Task: estimate the r2SCAN+rVV10 result for Bi2S3 (bismuth sulfide) in R-3m, No. 166.
Answer: electric field gradient (EFG) V_zz at bismuth nuclei 3.05 ×10²¹ V/m², quadrupole asymmetry parameter for bismuth 0.00, magnitude of C_Q(Bi) 31.1 MHz and max. NQR freq. (Bi) 5.19 MHz

Task: estimate the HSE06 result for Nd(HSeO3)(SeO3)·2H2O in P2_12_12_1, No. 19 (remark: 4f levels left out).
Answer: calculated bandgap 6.16 eV